AgSe(0 1 0) (C2/c) (4.1 Å film) was studied in LDA, where its total density of states (TDOS) at EF equals 1.053 states/eV per atom.